Formula; Space group; Method; Average interlayer distance d [angstrom]
MoReS4; Cm; r2SCAN+D3(BJ); 6.098
HfPtS4; C2/m, #12; r2SCAN+D3(BJ); 5.847